Calculated properties

formula & space group & case & theory & substitution energy [eV] \\
\hline
InGa3Al2As6 & P1 & Si substituting for As (site 6 of 6), 1 in 12 & PET-OMat-S+D3(BJ) (machine-learned potential) & 1.5 \\
La$_{2}$Au$_{4}$CuGa$_{3}$ & P$\bar{4}$m2 & Au-site Ni (site 2 of 3), substitution level 1/16 & SevenNet-l3i5 (machine-learned potential) & 0.3 \\